Calculated properties

## Cu2ZnSiS2Se2 (Fmm2), -3% biaxial strain in the (001) plane, other dimensions held
HSE06 results
lowest optical phonon frequency at Γ (imaginary shown as negative): 67.36 cm^-1

## TiSb2O6F2 (#147)
HSE06+D3 results
lowest optical phonon frequency at Γ (imaginary shown as negative): 76.11 cm^-1